Simulation summary

[PBEsol] AuCuSO (space group R3m): formation energy = 0.03 eV per atom